First-principles data

| Formula | Space group | Case | Functional | Remark | Result |
|---|---|---|---|---|---|
| monoclinic hafnium oxide | P2_1/c | oxygen vacancy defect neighboring a silicon-on-hafnium substitution, on the O site with 3 Hf neighbours at a mean 2.08 Å, net spin 0 μB at charge +2 and 1 μB at charge +1 | HSE06 + one-dimensional multiphonon theory | one charge is never the lowest (negative U); from an extrapolated curve; other routes probably dominate; such values missed their lab check badly, and real capture can be far faster | direct multiphonon capture cross-section at 300 K (electron capture at charge +2) 3.3e-15 cm²; direct multiphonon capture cross-section at 150 K (electron capture at charge +2) 6.7e-15 cm²; direct multiphonon capture cross-section at 450 K (electron capture at charge +2) 2.1e-15 cm²; direct multiphonon capture coefficient at 300 K (electron capture at charge +2) 3.1e-08 cm³/s; activation energy of the capture cross-section near 300 K (electron capture at charge +2) -0.03 eV |
| carbon | Fd-3m | molybdenum on a lattice site, in its lowest form at each charge | HSE06 | - | relaxation volume (charge 0) 14.1 Å³; slope of the formation energy with tensile biaxial strain in the (001) plane (charge 0) -727 meV/%; slope of the formation energy with tensile strain under uniaxial stress along [110] (charge 0) -360 meV/% |
| the aqueous cleavage of the Si-O bond of Si(OSiH3)F2-OSiH3 (a cluster model of SiO2) by acid hydrolysis with H3O⁺ | - | 6 further explicit waters, etchant at 1 mol/L, associative path | ωB97M-V/C-PCM//B3LYP-D4 | this method missed its lab check; probably too high, as the hydronium must stay beside the bond | Gibbs energy of the third intermediate relative to the separated reactants (adduct, 25 °C) 63.9 kJ/mol; Gibbs energy of the fourth transition state relative to the separated reactants (Si-O breaks, 25 °C) 64.3 kJ/mol; Gibbs energy of the product complex relative to the separated reactants (25 °C) 50.6 kJ/mol |
| AlMo3 | Pm-3n | Zr in solid solution, rich limits set by the pure elements or spontaneous vacancies, ignoring other compounds | r2SCAN | this method missed its lab check; this route is in doubt | equilibrium activation energy of diffusion by Mo vacancies, from its most stable site (Mo-rich) 6.70 eV; equilibrium activation energy of diffusion by Mo vacancies, from its most stable site (Al-rich) 6.36 eV |